Simulation summary

Q: What does r²SCAN give for an O vacancy with added 2 F near the interface of monoclinic HfO2(001) on amorphous SiO2 (6.2 Å into the amorphous SiO2 from interface 1) (remark: one site in one model; shallow levels aren't counted)?
A: The stable charge across the gap of monoclinic HfO2 is 0.00 e.